First-principles data

r²SCAN predicts that orthorhombic VMoB₄ (Immm, No. 71) has a V 3d projected DOS at the Fermi level (states/eV per V atom) of 1.21, a Mo 4d projected DOS at the Fermi level (states/eV per Mo atom) of 0.76 and a B 2p projected DOS at the Fermi level (states/eV per B atom) of 0.11.

r²SCAN predicts that MgMoNi14 (P4/mmm) has a Mo 4d projected DOS at the Fermi level (states/eV per Mo atom) of 0.81 and a Ni 3d projected DOS at the Fermi level (states/eV per Ni atom) of 0.96.

r²SCAN gives monoclinic MgPd₈In₂ (C2/m, No. 12) a Pd 4d projected DOS at the Fermi level (states/eV per Pd atom) of 0.29, an In 5s projected DOS at the Fermi level (states/eV per In atom) of 0.063 and an In 5p projected DOS at the Fermi level (states/eV per In atom) of 0.30.

r²SCAN predicts that tetragonal La₄Co₃RuSi₄ (P4̄m2, No. 115) has a La 5d projected DOS at the Fermi level (states/eV per La atom) of 0.50, a La 4f projected DOS at the Fermi level (states/eV per La atom) of 0.045, a Co 3d projected DOS at the Fermi level (states/eV per Co atom) of 0.28, a Ru 4d projected DOS at the Fermi level (states/eV per Ru atom) of 0.23 and a Si 3p projected DOS at the Fermi level (states/eV per Si atom) of 0.18.

r²SCAN gives orthorhombic SrCu₂Ga (Pmmn, No. 59) a Sr 4d projected DOS at the Fermi level (states/eV per Sr atom) of 0.52, a Cu 3d projected DOS at the Fermi level (states/eV per Cu atom) of 0.13, a Ga 4s projected DOS at the Fermi level (states/eV per Ga atom) of 0.037 and a Ga 4p projected DOS at the Fermi level (states/eV per Ga atom) of 0.69.

r²SCAN gives monoclinic Ca₃Ga₂Si₄ (C2/m, No. 12) a Ca 3d projected DOS at the Fermi level (states/eV per Ca atom) of 0.42, a Ga 4s projected DOS at the Fermi level (states/eV per Ga atom) of 0.041, a Ga 4p projected DOS at the Fermi level (states/eV per Ga atom) of 0.25 and a Si 3p projected DOS at the Fermi level (states/eV per Si atom) of 0.17.

r²SCAN gives Ag2In4Ga (C2/m) an Ag 4d projected DOS at the Fermi level (states/eV per Ag atom) of 0.056, an In 5s projected DOS at the Fermi level (states/eV per In atom) of 0.12, an In 5p projected DOS at the Fermi level (states/eV per In atom) of 0.36, a Ga 4s projected DOS at the Fermi level (states/eV per Ga atom) of 0.078 and a Ga 4p projected DOS at the Fermi level (states/eV per Ga atom) of 0.32.

r2SCAN+U predicts that AgMnO3 (P-1) has an Ag 4d projected DOS at the Fermi level (states/eV per Ag atom) of 0.090, a Mn 3d projected DOS at the Fermi level (states/eV per Mn atom) of 0.042 and an O 2p projected DOS at the Fermi level (states/eV per O atom) of 0.055.

r²SCAN predicts that tetragonal Zr₃Cu₂ (P4/mmm, No. 123) has a Zr 4d projected DOS at the Fermi level (states/eV per Zr atom) of 0.77 and a Cu 3d projected DOS at the Fermi level (states/eV per Cu atom) of 0.098.

r²SCAN predicts that tetragonal Ti₅GaAl₂ (I4/mmm, No. 139) has a Ti 3d projected DOS at the Fermi level (states/eV per Ti atom) of 1.18, a Ga 4s projected DOS at the Fermi level (states/eV per Ga atom) of 0.009, a Ga 4p projected DOS at the Fermi level (states/eV per Ga atom) of 0.21 and an Al 3p projected DOS at the Fermi level (states/eV per Al atom) of 0.28.

r²SCAN predicts that cubic ordered Hf₀.₅Ti₀.₅Ru (Fm3̄m, No. 225) has a Hf 5d projected DOS at the Fermi level (states/eV per Hf atom) of 0.11, a Ti 3d projected DOS at the Fermi level (states/eV per Ti atom) of 0.17 and a Ru 4d projected DOS at the Fermi level (states/eV per Ru atom) of 0.11.

r²SCAN gives Z-phase CrNbN a Cr 3d projected DOS at the Fermi level (states/eV per Cr atom) of 0.54, a Nb 4d projected DOS at the Fermi level (states/eV per Nb atom) of 0.58 and a N 2p projected DOS at the Fermi level (states/eV per N atom) of 0.069.